{"compound": "Co atom inserted into amorphous AlN", "system": "Fermi level at mid-gap", "method": "DD-PBE0 on r²SCAN geometries", "remark": "not checked against measurements; a learned potential made the glass", "most stable charge state [e]": 1}
{"compound": "silicon carbide", "space_group": "P63mc", "system": "interstitial Li at the C core of the basal 30° Shockley partial, 4H polytype, Burgers vector 1/3⟨1-100⟩, line along ⟨11-20⟩, glide plane (0001), core structure: glide set, with its core atoms paired along the line, one defect per 12.3 Å of line", "method": "HSE06 on r²SCAN geometries", "remark": "not checked against measurements", "most stable charge state (at the core, Fermi level at mid-gap) [e]": 1, "most stable charge state (in the bulk, Fermi level at mid-gap) [e]": 1, "transition level above the bulk valence band (+1/-1, at the core) [eV]": 1.69}
{"compound": "gallium(III) phosphide", "space_group": "F-43m", "system": "Si on P's site at the P core of the perfect 60° dislocation, Burgers vector 1/2⟨110⟩, line along ⟨110⟩, glide plane (111), core structure: glide set, with a 5/7 ring and a single period, one defect per 15.4 Å of line", "method": "HSE06 on r²SCAN geometries", "remark": "not checked against measurements", "most stable charge state (at the core, Fermi level at mid-gap) [e]": 1, "most stable charge state (in the bulk, Fermi level at mid-gap) [e]": -1, "transition level above the bulk valence band (0/-1, in the bulk) [eV]": 0.14}
{"compound": "Si", "space_group": "Fd-3m", "system": "Be on Si's site at the 30° Shockley partial, Burgers vector 1/6⟨112⟩, line along ⟨110⟩, glide plane (111), core structure: glide set, with its core atoms paired along the line, one defect per 15.4 Å of line", "method": "HSE06 on r²SCAN geometries", "remark": "not checked against measurements", "most stable charge state (at the core, Fermi level at mid-gap) [e]": -1, "most stable charge state (in the bulk, Fermi level at mid-gap) [e]": -2, "transition level above the bulk valence band (0/-1, at the core) [eV]": 0.42, "transition level above the bulk valence band (-1/-2, at the core) [eV]": 0.79, "transition level above the bulk valence band (0/-1, in the bulk) [eV]": 0.12, "transition level above the bulk valence band (-1/-2, in the bulk) [eV]": 0.40}
{"compound": "interstitial Ge impurity in a-Si:H with hydrogen concentration of 10 at.%", "system": "Fermi level at mid-gap", "method": "r²SCAN+rVV10 on r²SCAN geometries", "remark": "not checked against measurements; a learned potential made the glass; no lower charge was tried", "most stable charge state [e]": 0.00}
{"compound": "gallium(III) arsenide", "space_group": "F-43m", "system": "interstitial Cu at the perfect screw dislocation, Burgers vector 1/2⟨110⟩, line along ⟨110⟩, core structure: glide set, reconstructed with a double period, one defect per 16.0 Å of line", "method": "HSE06 on r²SCAN geometries", "remark": "not checked against measurements", "most stable charge state (at the core, Fermi level at mid-gap) [e]": 1, "most stable charge state (in the bulk, Fermi level at mid-gap) [e]": 1, "transition level above the bulk valence band (+1/-1, at the core) [eV]": 0.72}
{"compound": "interstitial Sn atom in organosilicate glass (SiCOH) with one methyl per three Si atoms", "system": "Fermi level at mid-gap", "method": "PBEsol on r²SCAN geometries", "remark": "not checked against measurements; the glass is a bond-switching model; a higher charge may be more stable; no lower charge was tried", "most stable charge state [e]": 0.00}
{"compound": "extra Ga atom in amorphous SiO2 with one OH group per six Si", "system": "Fermi level at mid-gap", "method": "HSE06 on r²SCAN geometries", "remark": "not checked against measurements; the glass is a bond-switching model", "most stable charge state [e]": 1}
{"compound": "Ru atom inserted into amorphous Ge2As3Se5", "system": "Fermi level at mid-gap", "method": "DD-PBE0 on r²SCAN geometries", "remark": "not checked against measurements; a learned potential made the glass; the guest binds to a flaw of the glass in some cells", "most stable charge state [e]": 0.00}
{"compound": "gallium antimonide", "space_group": "F-43m", "system": "Si on Ga's site at the Sb core of the 30° Shockley partial, Burgers vector 1/6⟨112⟩, line along ⟨110⟩, glide plane (111), core structure: glide set, with its core atoms paired along the line, one defect per 17.3 Å of line", "method": "HSE06 on r²SCAN geometries", "remark": "not checked against measurements; an electronic state is unsure", "most stable charge state (at the core, Fermi level at mid-gap) [e]": 1, "most stable charge state (in the bulk, Fermi level at mid-gap) [e]": 1}
{"compound": "an extra Mo atom in amorphous CaMgSi2O6", "system": "Fermi level at mid-gap", "method": "HSE06 on r²SCAN geometries", "remark": "not checked against measurements; a learned potential made the glass; a higher charge may be more stable", "most stable charge state [e]": 3}
{"compound": "aluminum arsenide", "space_group": "F-43m", "system": "Cu on Al's site at the Al core of the 90° Shockley partial, Burgers vector 1/6⟨112⟩, line along ⟨110⟩, glide plane (111), core structure: glide set, with the double-period reconstruction, one defect per 16.1 Å of line", "method": "HSE06 on r²SCAN geometries", "remark": "not checked against measurements", "most stable charge state (at the core, Fermi level at mid-gap) [e]": 2, "most stable charge state (in the bulk, Fermi level at mid-gap) [e]": -1, "transition level above the bulk valence band (+1/0, in the bulk) [eV]": 0.08, "transition level above the bulk valence band (0/-1, in the bulk) [eV]": 0.47, "transition level above the bulk valence band (-1/-2, in the bulk) [eV]": 1.05}
{"compound": "indium(III) phosphide", "space_group": "F-43m", "system": "Cd on In's site at the In core of the 90° Shockley partial, Burgers vector 1/6⟨112⟩, line along ⟨110⟩, glide plane (111), core structure: glide set, with the double-period reconstruction, one defect per 16.7 Å of line", "method": "HSE06 on r²SCAN geometries", "remark": "not checked against measurements", "most stable charge state (at the core, Fermi level 64% of the way up the gap) [e]": 1, "most stable charge state (in the bulk, Fermi level 64% of the way up the gap) [e]": -1}
{"compound": "GaN", "space_group": "P63mc", "system": "interstitial Be at the perfect basal screw dislocation, Burgers vector 1/3⟨11-20⟩, line along ⟨11-20⟩, core structure: shuffle set, in the middle of a six-membered ring, one defect per 12.7 Å of line", "method": "HSE06 on r²SCAN geometries", "remark": "not checked against measurements", "most stable charge state (at the core, Fermi level at mid-gap) [e]": 2, "most stable charge state (in the bulk, Fermi level at mid-gap) [e]": 2, "transition level above the bulk valence band (+2/+1, at the core) [eV]": 1.92, "transition level above the bulk valence band (+1/0, at the core) [eV]": 2.07}